First-principles data

When C5H4N2O2 [No. 62] is calculated with r2SCAN+rVV10, the N 2p orbital occupancy per atom is 3.5 and the normalized first moment of the occupied N 2p projected density of states about the VBM is -3.92 eV.
We ran r2SCAN meta-GGA on BaPt2GeSi [P4/nmm] and found that its Ba 5p orbital occupancy per atom is 6.0, its Ba 5p-band center vs. EF (occupied states) is -13.02 eV, its Pt 5d orbital occupancy per atom is 9.0, its Pt 5d-band center vs. EF (occupied states) is -3.67 eV, its Ge 4s orbital occupancy per atom is 1.6 and its Ge 4s-band center vs. EF (occupied states) is -8.38 eV.
We ran r2SCAN meta-GGA on GaAg2Sc3 [No. 123] and found that its Sc 3d orbital occupancy per atom is 1.9, its Sc 3d-band center vs. EF (occupied states) is -1.82 eV, its Ag 4d orbital occupancy per atom is 9.7, its Ag 4d-band center vs. EF (occupied states) is -5.38 eV, its Ga 4s orbital occupancy per atom is 1.3 and its Ga 4s-band center vs. EF (occupied states) is -6.56 eV.
When K2PbS2 [P21/c] is calculated with r2SCAN+rVV10, the K 3p orbital occupancy per atom is 6.0, the normalized first moment of the occupied K 3p projected density of states about the VBM is -13.51 eV, the Pb 6s orbital occupancy per atom is 1.8, the normalized first moment of the occupied Pb 6s projected density of states about the VBM is -7.09 eV, the Pb 6p orbital occupancy per atom is 1.8 and the S 3p orbital occupancy per atom is 5.0.
We ran r2SCAN meta-GGA on Zn17ZrHf [No. 160] and found that its Hf 5d orbital occupancy per atom is 3.9, its Hf 5d-band center vs. EF (occupied states) is -2.22 eV, its Zr 4d orbital occupancy per atom is 3.9, its Zr 4d-band center vs. EF (occupied states) is -2.02 eV, its Zn 3d orbital occupancy per atom is 10 and its Zn 3d-band center vs. EF (occupied states) is -8.06 eV.
When CrTl2O4 [No. 62] is calculated with r2SCAN meta-GGA, the Tl 6s orbital occupancy per atom is 1.8, the normalized first moment of the occupied Tl 6s projected density of states about the VBM is -2.56 eV, the Tl 6p orbital occupancy per atom is 0.5, the normalized first moment of the occupied Tl 6p projected density of states about the VBM is -3.20 eV, the Cr 3d orbital occupancy per atom is 3.9 and the normalized first moment of the occupied Cr 3d projected density of states about the VBM is -3.94 eV.
We ran r2SCAN meta-GGA on In2RhNiLa6 [No. 2] and found that its Rh 4d orbital occupancy per atom is 8.2, its Rh 4d-band center vs. EF (occupied states) is -3.32 eV, its In 5s orbital occupancy per atom is 1.3, its In 5s-band center vs. EF (occupied states) is -5.00 eV, its In 5p orbital occupancy per atom is 2.4 and its In 5p-band center vs. EF (occupied states) is -0.94 eV.
We ran r2SCAN+rVV10 on Au2HfBr6 [C2/c] and found that its Au 5d orbital occupancy per atom is 9.7, its normalized first moment of the occupied Au 5d projected density of states about the VBM is -2.41 eV, its Hf 5d orbital occupancy per atom is 2.5, its Br 4p orbital occupancy per atom is 5.3 and its normalized first moment of the occupied Br 4p projected density of states about the VBM is -3.02 eV.
When VTiY2O6 [No. 14] is calculated with r2SCAN+U, the O 2p orbital occupancy per atom is 5.0 and the normalized first moment of the occupied O 2p projected density of states about the VBM is -4.96 eV.
We ran r2SCAN meta-GGA on NbNa2Se3 [No. 2] and found that its Nb 4d orbital occupancy per atom is 3.9, its Se 4p orbital occupancy per atom is 4.8 and its normalized first moment of the occupied Se 4p projected density of states about the VBM is -2.64 eV.
When Mg2Mo3O8 [P63mc] is calculated with r2SCAN+U, the Mo 4d orbital occupancy per atom is 3.9, the normalized first moment of the occupied Mo 4d projected density of states about the VBM is -3.33 eV, the O 2p orbital occupancy per atom is 5.0 and the normalized first moment of the occupied O 2p projected density of states about the VBM is -3.59 eV.
When Ni4ZnGa3 [P4/mmm] is calculated with r2SCAN meta-GGA, the Ga 4p orbital occupancy per atom is 2.6 and the Ga 4p-band center vs. EF (occupied states) is -4.62 eV.
We ran r2SCAN+rVV10 on SiAs2Te4 [No. 166] and found that its Si 3p orbital occupancy per atom is 2.3, its Si 3p-band center vs. EF (occupied states) is -4.70 eV, its As 4s orbital occupancy per atom is 1.9, its As 4s-band center vs. EF (occupied states) is -11.23 eV, its As 4p orbital occupancy per atom is 3.1 and its As 4p-band center vs. EF (occupied states) is -4.54 eV.
When K2MoOCl5 [Pnma] is calculated with r2SCAN+U+rVV10, the K 3p orbital occupancy per atom is 6.0, the normalized first moment of the occupied K 3p projected density of states about the VBM is -11.55 eV, the Mo 4d orbital occupancy per atom is 3.8, the normalized first moment of the occupied Mo 4d projected density of states about the VBM is -3.61 eV, the O 2p orbital occupancy per atom is 4.4 and the normalized first moment of the occupied O 2p projected density of states about the VBM is -3.52 eV.
When In3CoY3Si2 [No. 189] is calculated with r2SCAN meta-GGA, the In 5p orbital occupancy per atom is 2.2, the In 5p-band center vs. EF (occupied states) is -3.49 eV, the Si 3p orbital occupancy per atom is 3.0 and the Si 3p-band center vs. EF (occupied states) is -2.96 eV.
When Pt12Pd3Mo [No. 123] is calculated with r2SCAN meta-GGA, the Mo 4d orbital occupancy per atom is 5.1, the Mo 4d-band center vs. EF (occupied states) is -3.62 eV, the Pd 4d orbital occupancy per atom is 9.2, the Pd 4d-band center vs. EF (occupied states) is -2.77 eV, the Pt 5d orbital occupancy per atom is 8.9 and the Pt 5d-band center vs. EF (occupied states) is -3.49 eV.
When PdCsHCl6 [No. 2] is calculated with r2SCAN+rVV10, the Cl 3p orbital occupancy per atom is 5.4 and the normalized first moment of the occupied Cl 3p projected density of states about the VBM is -1.80 eV.
When Nb3CaSe6 [No. 193] is calculated with r2SCAN meta-GGA, the Nb 4d orbital occupancy per atom is 4.2, the Nb 4d-band center vs. EF (occupied states) is -2.56 eV, the Se 4p orbital occupancy per atom is 4.5 and the Se 4p-band center vs. EF (occupied states) is -3.30 eV.
We ran r2SCAN meta-GGA on SnAu3Mg2La3 [No. 38] and found that its Sn 5s orbital occupancy per atom is 1.5, its Sn 5s-band center vs. EF (occupied states) is -7.19 eV, its Sn 5p orbital occupancy per atom is 3.2 and its Sn 5p-band center vs. EF (occupied states) is -2.11 eV.
When ordered Hf0.5Ti0.5Ga [No. 123] is calculated with r2SCAN meta-GGA, the Hf 5d orbital occupancy per atom is 3.2, the Hf 5d-band center vs. EF (occupied states) is -2.26 eV, the Ti 3d orbital occupancy per atom is 2.9, the Ti 3d-band center vs. EF (occupied states) is -1.49 eV, the Ga 4s orbital occupancy per atom is 1.1 and the Ga 4s-band center vs. EF (occupied states) is -7.00 eV.
When SrCaPdAg [Amm2] is calculated with r2SCAN meta-GGA, the Pd 4d orbital occupancy per atom is 9.7, the Pd 4d-band center vs. EF (occupied states) is -2.56 eV, the Ag 4d orbital occupancy per atom is 9.9 and the Ag 4d-band center vs. EF (occupied states) is -5.20 eV.
We ran r2SCAN meta-GGA on Pt2PdMg3 [No. 65] and found that its Pd 4d orbital occupancy per atom is 9.6, its Pd 4d-band center vs. EF (occupied states) is -3.27 eV, its Pt 5d orbital occupancy per atom is 9.4 and its Pt 5d-band center vs. EF (occupied states) is -3.31 eV.
We ran r2SCAN meta-GGA on Ga9Ni3Sc2 [No. 15] and found that its Sc 3d orbital occupancy per atom is 2.0, its Sc 3d-band center vs. EF (occupied states) is -2.52 eV, its Ni 3d orbital occupancy per atom is 8.9, its Ni 3d-band center vs. EF (occupied states) is -2.76 eV, its Ga 4s orbital occupancy per atom is 1.1 and its Ga 4s-band center vs. EF (occupied states) is -7.29 eV.
We ran r2SCAN+U on GaCrF4 [C2/c] and found that its F 2p orbital occupancy per atom is 5.6 and its normalized first moment of the occupied F 2p projected density of states about the VBM is -5.25 eV.